When HfZr$_{2}$Ni$_{4}$Ge$_{2}$Si$_{2}$ (space group Immm) is calculated with GAM, the calculated band gap is 0.0 eV.
We ran HSE12+SOC on Sc3GaN4 (space group C2/m) and found that its calculated band gap is 2.0 eV.
When a (001)-oriented surface of VMo$_{4}$ (space group C2/m) (5.3 Å thick film) is calculated with HSE06 hybrid DFT, the calculated band gap is 0.0 eV.
We ran HSE06 hybrid DFT on Pb3GeSi14C2 (space group Pm) and found that its calculated band gap is 0.0 eV.